Crystal, Symmetry, Case, Method, Shear modulus (VRH average) [GPa], E_VRH [GPa], ν_VRH, Longitudinal wave velocity of the polycrystalline aggregate [km s⁻¹], Shear sound speed (polycrystalline) [km s⁻¹], Debye characteristic temperature from elastic data [K]
triclinic ZrHfSc6, #2, "SL with (m, n) = (2, 2)", PET-OMAD-S (machine-learned potential), 28.74, 73.75, 0.283, 4.421, 2.432, 283.6